Simulation summary

Calculations on the reaction C2H5S* → C2H4 + S* + H* at a full inhibitor layer of ethanethiol (bound by EtSH + OH* → C2H5S* + H2O; 4.5 per nm²) on amorphous Al2O3 with 7.2 OH per nm² (1.11 nm² cell) with ωB97M-V//r2SCAN+rVV10 (remark: r2SCAN+rVV10 missed its lab check on layers' densities and losses; one patch of a glass that a learned potential made; the slab has a lower form) yield an activation energy barrier of 2.53 eV, a reaction energy with products adsorbed of 1.75 eV, a ΔE_rxn to the separated products of 1.97 eV and a ΔE_des (gaseous product) of 0.21 eV.

With r2SCAN ΔSCF on r2SCAN+rVV10 geometries, we obtain for an F atom (in C4HF6; bonded to C; F-C 1.34 Å; one of 4 alike) of reacted hexafluorobutadiene (turned into C4HF6 (with H from the slab, on Ru)) on H/Ru(0001) (1 ML, fcc hollow) (areal coverage of 0.99 per square nanometer) (remark: its lab check passed, but had no case like this; other products may be lower) a F 1s core-electron binding energy (CEBE) from EF on a scale anchored to one measured line of 687.03 eV.

With PBE0-D3(BJ) on r2SCAN+rVV10 geometries, we obtain for the reaction Si-O + HF → Si-F + H-O of one molecule with one Si-O bond in low-density amorphous SiO2 network (one scissile bond of 1.62 Å selected for a low-lying transition state, with 4 O around the target Si and 2 Si around the leaving O, whose other bond is at 129° to it) (remark: the glass is a bond-switching model) a calculated electronic gap of the cell at k = 0 before the gas molecule enters of 8.24 eV and a calculated supercell band gap at Γ with the unreacted molecule nearby of 8.24 eV.

With optB88-vdW//rev-vdW-DF2, we obtain for cyclo[C(CH2CH3)CH2CH2CH2CH] adsorbed on Ni/Si-terminated NiSi(010) (axes b < a < c) (remark: the same calculation in rev-vdW-DF2 missed its lab check) an E_ads (negative if bound) of -1.93 eV and an E_f (vs. CH4(g), H2(g)) of 3.94 eV.

Calculations on gaseous SnF4(AsH3)⁺ (doublet, in loosely held pieces, cation of: (arsine)tetrafluorotin) with ωB97X-D3(BJ) yield a stockholder (Hirshfeld) charge on Sn of 1.03 e, a least positive Hirshfeld charge at a single F center of -0.23 e, a maximum F partial atomic charge (Hirshfeld) of -0.22 e, a Hirshfeld spin population on the Sn atom of 0.01, a minimum stockholder (Hirshfeld) spin population at an individual F atom of 0.00 and a highest Hirshfeld atomic spin density on any F atom of 0.05.

Calculations on loss of one H atom from adsorbed CH3C(CH2)NCH to the surface, forming CH2C(CH2)NCH* and H*, on Si-terminated CoSi2(111) with harmonic transition-state theory on RPBE//rev-vdW-DF2 yield a log10 k_fwd (s⁻¹) at 200 °C of -0.5, a log10 k_fwd (s⁻¹) at 300 °C of 1.6, a log10 k_fwd (s⁻¹) at 400 °C of 3.2 and a 300 °C reverse rate constant per site at unit coverages, log10(k/s⁻¹) of 5.8.

With r2SCAN on HSE06 geometries, we obtain for the Li(Zn)–N(O) center in InGaZnO4 (space group #10) (Ga and Zn ordered in rows, charge +1, spin 1/2, on the O site with 2 Ga and 2 Zn at a mean 2.03 Å, about C1 symmetry, nucleus: Ga with 4 O at 1.87 to 2.06 Å and 1 N at 2.10 Å, 2.1 Å from the atom with the most spin) (remark: this charge is never the stable one; the isotropic part lacks core polarization; in a test radical the isotropic part was over 25% off the all-electron value) a ⁶⁹Ga isotropic hyperfine coupling of -12.3 MHz and a ⁶⁹Ga anisotropic hyperfine parameter b (A∥ = a + 2b) of 7.42 MHz.

Calculations on Pca21-phase ZrO2 with tin on 6.25% of its cation sites and charge-uncompensated vacancies on 1.56% of its O sites (zero pressure, single Zr30Sn2O63 SQS realization, uniform (no nucleation or domain walls) switching through the tetragonal phase) with HSE06 on r2SCAN+rVV10 geometries yield a calculated Eg (at the transition state) of 3.7 eV.

Calculations on a free-standing (111) film of 5 cation layers cut from monoclinic (P21/c) HfO2 (with 1 H2O taken up on each face per 49 Å² cell) with r2SCAN+rVV10 (remark: not checked against measurements) yield a relative energy (references: bulk monoclinic P21/c and free H2O, 0 K) of 335.1 meV per cation.

Calculations on Sb on S's site in free-standing monolayer 1T-HfS2 with r2SCAN+rVV10 (remark: not checked against measurements) yield a neutral formation energy referenced to solid Sb and α-S of 3.58 eV.

With LAK on r2SCAN geometries, we obtain for an O atom (bonded to 4 Zn; 2.90 Å from the defect) at interstitial H (charge -1; as H on metal; nearest metals Zn at 1.7 Å, Zn at 1.7 Å, In at 2.6 Å, Zn at 2.8 Å and Zn at 3.0 Å) in amorphous In-Zn oxide (In:Zn = 1:3) (remark: such values missed their lab check; a learned potential made the glass; usually not the lowest form at this charge; includes a lasting rearrangement of the glass) an oxygen-17 quadrupolar coupling C_Q of 1.33 MHz.

With B2GP-PLYP-D3(BJ)//ωB97X-D3(BJ), we obtain for the gas-phase dissociative electron attachment e⁻ + GeH2Et2 → GeH2Et⁻ + C2H5 (remark: not checked against measurements) a thermochemical threshold at 0 K of 1.78 eV.

With PBE0-D3(BJ)//ωB97X-D3(BJ), we obtain for the oxidative addition reaction W(CO)5 + CH4 → WH(CH3)(CO)5 in the gas phase (remark: the same calculation in ωB97M-V missed its lab check on transition metals' reaction enthalpies) a ΔH_rxn at 298 K of 52.4 kJ/mol.

Calculations on [TiO(H2P2O7)(H2O)3] (solvent: water) (distorted octahedral, singlet, ligand bound by 2 phosphoryl O, protonated at phosphoryl O ×2; ligand, in any protonation state: pyrophosphate) with B3LYP-D4/C-PCM with no outer waters yield a highest ν_harm of 3821 cm^-1.

With r2SCAN, we obtain for an O atom (bonded to 1 In, 2 Ga and 1 Zn at 1.92 to 2.10 Å) in In-Ga-Zn oxide (amorphous, 1:3:2 metal atomic ratio) (pristine structure from quench run 1) (remark: such values missed their lab check; a learned potential made the glass) an oxygen-17 quadrupolar coupling C_Q of 2.51 MHz and a quadrupole asymmetry parameter η of 0.72.

Calculations on gaseous GaF3(NH2Me) with PBE0-D3(BJ) yield a central-atom-to-ligand Ga-F distance of 1.751 Å, a central-atom-to-ligand Ga-N distance of 2.031 Å, an intrinsic atomic orbital charge on the central Ga of 1.46 e and a Q_Bader of the central Ga of 2.05 e.

With B3LYP-D4/C-PCM, we obtain for the first transition state in the aqueous cleavage of the Si-H bond of Si(GeH3)3-H (a cluster model of SiGe) by HF (3 further explicit waters, etchant at 1 mol/L, associative path; at this point: Si-F forms and 2 H transfers) a r(Si–H_leaving) of 1.488 Å, an abs(ν_imag) of 386 cm^-1, a length of the forming Si–F bond of 1.929 Å and a ∠(forming bond, bond to LG) of 86 degrees.

Calculations on the reaction O-H* + B2H6 → O-BH2* + BH3* + H2 (with further changes of bonds) on a-Si2N2O (NH2: 1.7 nm⁻², OH: 3.4 nm⁻², NH: 3.4 nm⁻²) (in-plane cell area 1.18 nm², pressure of the gas 10 Pa) with transition-state theory on ωB97M-V//r2SCAN+rVV10 (remark: r2SCAN+rVV10 missed its lab check on sticking probabilities; a lower path may exist; its edge-sharing tetrahedra may be unusually reactive; one patch of a glass that a learned potential made; other bonds change too; the slab has a lower form) yield an Arrhenius activation energy Ea with the adsorbed state as initial state, T = 250 °C of 0.90 eV, a log k (base 10, k in s⁻¹) for the surface reaction from the adsorbed state at 250 °C of 2.8, a log10 of the reverse rate constant in s⁻¹ at 250 °C of 3.6 and a base-10 logarithm of the reactive sticking coefficient, 250 °C of -9.1.

With PBE0-D3(BJ)//ωB97X-D3(BJ), we obtain for the gas-phase dissociative electron attachment e⁻ + ZrCl3(OMe) → ZrCl3 + OCH3⁻ (remark: not checked against measurements) a thermochemical threshold at 0 K of 3.45 eV.

Calculations on the zirconium adatom on the mixed aluminum–zirconium termination of CrB-type ZrAl(001) (surface reconstruction not considered) with PBEsol (remark: the same calculation in r2SCAN missed its lab check on pure metals' adatoms; its lowest form is Zr on Al's site plus Al adatom; a lower path may exist; this ideal face wouldn't be stable in equilibrium) yield a migration energy perpendicular to [100] of 2.13 eV, an Em across [100] (from the lowest metastable state on the path) of 1.67 eV and a relative saddle energy (path ⊥ [100], unreconstructed defect taken as zero) of 1.06 eV.

Calculations on the reaction GeH2(g) → GeH2* (addition to dangling bonds; the Ge atom bridges the two sites) at the two atoms of the upper terrace's last dimer (bare Si and bare Si) on clean Si(001)-(2×1) with rebonded SB steps (slab model with a 4.73 nm² lateral cell) with HSE06-D3(BJ)//r2SCAN+rVV10 (remark: not checked against measurements; other bonds change too; the product isn't quite the equation's; the steps were kept buckled, though a level form with spins is lower in some methods) yield an energy change on going from the separated reactants to the product of -2.87 eV.

Calculations on the reaction NiCp2* → Ni(cyclo[CCHCHCHCH])(Cp)* + H* on Ni-terminated δ-Ni2Si(100) (axes b < a < c) with harmonic transition-state theory on r2SCAN+rVV10//rev-vdW-DF2 (remark: the same calculation in rev-vdW-DF2 missed its lab check on barriers) yield a log10 k_fwd (s⁻¹) at 200 °C of 3.7, a log10 k_fwd (s⁻¹) at 300 °C of 5.4, a log10 k_fwd (s⁻¹) at 400 °C of 6.6, a 300 °C reverse rate constant per site at unit coverages, log10(k/s⁻¹) of -17.2 and a common logarithm of the reaction probability per molecule striking the surface from the gas at 300 °C of 0.0.

Calculations on substitutional Se on the Hf site in freestanding 1T-HfSe2 monolayer with r2SCAN+rVV10 (remark: such values missed their lab check) yield an ε(0/2-) − Ev of 1.21 eV, an Ec − ε(0/2-) of -0.26 eV and a (0/-2) transition level referenced to vacuum of -4.69 eV.

With HSE06, we obtain for an As dangling bond (backed by one As, one Ga and one In) near the interface of Al2O3 on As-terminated In0.5Ga0.5As(001) (1.3 Å into the In0.5Ga0.5As from interface 2, the lower As-terminated (001) face of In0.5Ga0.5As against Al2O3) (remark: one site in one model; a metastable level; the defect moves or rebonds away from this site; this method failed its lab check on Si and SiC) a (+1/0) charge transition level above the VBM of In0.5Ga0.5As of 0.00 eV, a CTL (+1/0) depth below the In0.5Ga0.5As CBM of 0.52 eV, a +1/0 trap level above the valence band edge of amorphous Al2O3 of 3.58 eV and a conduction band minimum of amorphous Al2O3 minus the (+1/0) charge transition level of 1.86 eV.